r²SCAN+rVV10 run on barium indium phosphide BaIn2P2 (No. 11) finished: phonon free energy at 50 K = 29 meV per atom, phonon free energy at 100 K = 24 meV per atom, phonon free energy at 200 K = 1 meV per atom, phonon free energy at 298 K = -32 meV per atom, phonon free energy at 600 K = -176 meV per atom, phonon free energy at 1000 K = -427 meV per atom
r²SCAN run on Ca4In2N (I41/amd) finished: ωp (E ∥ a) = 3.0 eV, ωp (E ∥ c) = 1.5 eV